| crystal | system | functional | remark | stable charge with the Fermi level at the VBM of amorphous In3GaZn2O8 [e] | stable charge with the Fermi level at the CBM of amorphous In3GaZn2O8 [e] |
|---|---|---|---|---|---|
| O vacancy with 2 added H atoms near the amorphous Al2O3/amorphous In3GaZn2O8 interface | 5.2 Å into the amorphous Al2O3 from interface 1 | HISS | one site in one model; shallow levels aren't counted; the passivant doesn't stay bonded at the defect | 4 | 2 |